Simulation summary

ZrSiO4 [I41/amd], interstitial Co by r²SCAN with HSE06 band edges (remark: a lower state may be missing; the carriers may be the host's own; a charge may not be stable; a further charge may be stable) → lowest thermodynamically stable charge state -3 e
MgAl2O4 spinel [Fd-3m], interstitial Mn by DD-RSH-CAM (remark: a lower state may be missing; a charge may not be stable; a further charge may be stable; this method missed its lab check) → lowest thermodynamically stable charge state -3 e
Si2CN4 [Aea2], La-on-C substitution by DFT-HSE06 (remark: a further charge may be stable; the carriers may be the host's own; a charge may not be stable; not checked against measurements) → lowest thermodynamically stable charge state -2 e